DFT results

## interstitial La in amorphous SiOCN containing 11% H, defect charge +1, energetically preferred site of each cell, arithmetic mean over cells
r2SCAN results
remark: this method missed its lab check; the glass is a bond-switching model
distance from La to its nearest atom: 2.27 Å

## an isolated pair of neutral Mo and In atoms, lowest electronic state found, relative to the separate atoms
scalar-relativistic Hartree-Fock results
remark: not checked against measurements
interaction energy (2.4 Å apart): 1.133 eV
interaction energy (2.6 Å apart): 0.365 eV